Simulation summary

With DFT-PBEsol, we obtain for Ga substituting for Ti (site 1 of 3) in ZrTi3O8 in Pm (1 in 6) a unit cell dimension a of 6.137 angstrom, a cell length b of 3.824 angstrom, a lattice constant c of 9.033 angstrom, a mean dopant-site bond length (CN = 5) of 1.927 angstrom and a volumetric strain based on volume per atom of 0.786 %. With DFT-r2SCAN, we obtain for orthorhombic MoW$_{2}$Ge$_{2}$Si$_{4}$ in No. 42 a unit cell dimension a of 4.597 angstrom, a cell length b of 13.78 angstrom and a lattice constant c of 7.934 angstrom.